Simulation summary

wz-Al0.75Sc0.25N with a cation-site B concentration of 8.33%, single-domain (0001) epitaxial film, 0% biaxial strain, alloy modeled by one Al32Sc12B4N48 SQS; r2SCAN+rVV10 (remark: this method missed its lab check); d33,f along the film normal 9.18 pm/V
wz-GaN with a cation-site Sc concentration of 25%, single-domain (0001) epitaxial film, +1% biaxial strain, alloy modeled by one Ga36Sc12N48 SQS; DFT-PBEsol (remark: the same calculation in r2SCAN+rVV10 missed its lab check); d33,f along the film normal 7.55 pm/V
wz-GaN with a cation-site In concentration of 8.33%, single-domain (0001) epitaxial film, -2% biaxial strain, alloy modeled by one Ga44In4N48 SQS; DFT-PBEsol (remark: the same calculation in r2SCAN+rVV10 missed its lab check); d33,f along the film normal 1.44 pm/V
polar orthorhombic (Pca21) HfO2 with Al on 12.5% of the cation sites and compensating vacancies on 3.12% of the O sites, stress-free, one quasi-random Hf28Al4O62 cell, single domain, axis 1 the long one and 3 along the polarization as counted from fluorite; DFT-r2SCAN (remark: not checked against measurements; a more distorted form of the stress-free polar phase is lower); effective piezoelectric coefficient d33,f of a clamped film along c -7.33 pm/V